Calculated properties

r²SCAN+rVV10 predicts that CdHoCsTe₃ (Cmcm) has an average on-site force constant of Cs of 24 N/m, an average on-site force constant of Ho of 85 N/m, an average on-site force constant of Cd of 84 N/m and an average on-site force constant of Te of 83 N/m.
r2SCAN gives langasite-type calcium tantalum gallium silicate an average on-site force constant of Ca of 106 N/m, an average on-site force constant of Ga of 369 N/m, an average on-site force constant of Ta of 530 N/m, an average on-site force constant of Si of 742 N/m and an average on-site force constant of O of 278 N/m.
r2SCAN predicts that Ru₂CaBa₃O₉ (P3̄m1) has an average on-site force constant of Ba of 92 N/m, an average on-site force constant of Ca of 185 N/m, an average on-site force constant of Ru of 538 N/m and an average on-site force constant of O of 174 N/m.
r²SCAN+rVV10 predicts that SiSeS (P2₁/c) has an average on-site force constant of Si of 285 N/m, an average on-site force constant of Se of 151 N/m and an average on-site force constant of S of 179 N/m.